First-principles data

Crystal  Symmetry  Functional  Result
SmCo3B2  P6/mmm, #191  r²SCAN  elastic constant C11 389 GPa; elastic constant C12 98.3 GPa; elastic constant C13 126 GPa; elastic constant C33 328 GPa; elastic constant C44 134 GPa
Sc8Co2In  Imm2, #44  r²SCAN  elastic constant C11 120 GPa; elastic constant C12 41.4 GPa; elastic constant C13 46.8 GPa; elastic constant C22 118 GPa; elastic constant C23 46.6 GPa; elastic constant C33 112 GPa
Y4AuSeS2  P2/m, #10  r²SCAN  elastic constant C44 58.7 GPa; elastic constant C55 56.4 GPa; elastic constant C66 41.7 GPa; elastic constant C15 -19.0 GPa; elastic constant C25 25.9 GPa; elastic constant C35 -2.6 GPa
Zr5AlSb3  P63/mcm, #193  r²SCAN  elastic constant C11 220 GPa; elastic constant C12 73.3 GPa; elastic constant C13 57.0 GPa; elastic constant C33 244 GPa; elastic constant C44 60.9 GPa